| Formula | Symmetry | Method | Mean atomic volume [A^3/atom] |
|---|---|---|---|
| tetragonal MoWO$_{6}$ | P4/mmm, tetragonal | GGA-PBEsol | 14 |